Computed values

With PBEsol, we obtain for bcc In(001) (thickness t = 11.2 Å) a surface energy of 0.5 J/m². When In (I4/mmm) is measured, the mean surface energy is 0.63 J/m² (generally measured just below melting point).
With PBEsol, we obtain for rhombohedral SrBaPI(11$\bar{2}$0) (space group R3m) (thickness t = 6.9 Å) a surface energy of 0.6 J/m².
Calculations on aragonite-type PbCO$_{3}$(001) (thickness t = 17.1 Å) with SCAN (remark: doubtful: it includes the strain energy of another functional's geometry) yield a surface energy of 0.3 J/m².
With PBE, we obtain for the (11-20) surface of GaAlNAs (space group R3m) (7.2 Å film) a surface energy of 0.2 J/m².
Calculations on orthorhombic WC(001) (space group Cmcm) (thickness t = 5.9 Å) with PBEsol yield a surface energy of 3.6 J/m². Measurements on WC (P-6m2) find a mean surface energy of 2.8 J/m².
With rigid-ion Morse (force field), we obtain for the (010) surface of ZrO2 (space group Pnma) (5.1 Å film) a surface energy of 2.6 J/m². Experimentally, ZrO2 (monoclinic, P21/c) has a mean surface energy of 1.9 J/m² (surface enthalpy, derived from experimental data).
With MACE-MPA-0 (machine-learned potential), we obtain for tetragonal Ni$_{2}$KSe$_{2}$(100) (space group I4/mmm) (thickness t = 7.7 Å) a surface energy of 0.2 J/m².
With PBE, we obtain for tetragonal PbNa$_{6}$O$_{5}$(100) (space group I4mm) (thickness t = 3.9 Å) a surface energy of 0.9 J/m².